DFT results

Dy(HCO₂)₃ in R3m, no. 160 by r²SCAN -> mean atoms-in-molecules (AIM) charge on Dy 2.34 e, mean atoms-in-molecules (AIM) charge on H 0.14 e, mean atoms-in-molecules (AIM) charge on C 1.67 e, mean atoms-in-molecules (AIM) charge on O -1.29 e
La₄PSeS₂ in P2/m, no. 10 by r2SCAN+rVV10 -> mean atoms-in-molecules (AIM) charge on La 1.60 e, mean atoms-in-molecules (AIM) charge on P -1.88 e, mean atoms-in-molecules (AIM) charge on Se -1.45 e, mean atoms-in-molecules (AIM) charge on S -1.54 e
CsRb₂BO₃ in Pmmn, no. 59 by r²SCAN -> mean atoms-in-molecules (AIM) charge on Cs 0.84 e, mean atoms-in-molecules (AIM) charge on Rb 0.83 e, mean atoms-in-molecules (AIM) charge on B 2.37 e, mean atoms-in-molecules (AIM) charge on O -1.62 e
V₆P₂N in C2/m, no. 12 by r²SCAN -> mean atoms-in-molecules (AIM) charge on V 0.83 e, mean atoms-in-molecules (AIM) charge on P -1.64 e, mean atoms-in-molecules (AIM) charge on N -1.70 e
HfTiAgAu in P4mm by r²SCAN -> mean atoms-in-molecules (AIM) charge on Hf 0.92 e, mean atoms-in-molecules (AIM) charge on Ti 0.90 e, mean atoms-in-molecules (AIM) charge on Ag -0.64 e, mean atoms-in-molecules (AIM) charge on Au -1.18 e
Fe₃OF₅ in P1, no. 1 by r2SCAN+U -> mean atoms-in-molecules (AIM) charge on Fe 1.73 e, mean atoms-in-molecules (AIM) charge on O -1.21 e, mean atoms-in-molecules (AIM) charge on F -0.80 e
Sr₃LaPt₈ in R3m, no. 160 by r²SCAN -> mean atoms-in-molecules (AIM) charge on Sr 1.37 e, mean atoms-in-molecules (AIM) charge on La 1.60 e, mean atoms-in-molecules (AIM) charge on Pt -0.71 e
Zr4BiSbAs2 in P-6m2 by r²SCAN -> mean atoms-in-molecules (AIM) charge on Zr 1.53 e, mean atoms-in-molecules (AIM) charge on Bi -1.21 e, mean atoms-in-molecules (AIM) charge on Sb -1.32 e, mean atoms-in-molecules (AIM) charge on As -1.80 e